Calculated properties

1. β-Si3N4(0001) with 6.0 NH2 and 6.0 NH per nm² after 4.0 NH2 per nm² were exchanged for Cl, one impact of a neutral 25 eV Ar atom, incident along the normal, aimed at a point 0.1 Å from the highest Si atom, on a line that passes 0.53 Å from H 0.8 Å above the top and 0.93 Å from N at the top, slab at 0 K: r2SCAN molecular dynamics (remark: the total energy wasn't well conserved; one trajectory, not a mean) largest recoil energy imparted to any one silicon atom of the target 1.47 eV, largest recoil energy imparted to any one nitrogen atom of the target 6.07 eV, largest recoil energy imparted to any one hydrogen atom of the target 2.16 eV, largest recoil energy imparted to any one chlorine atom of the target 0.63 eV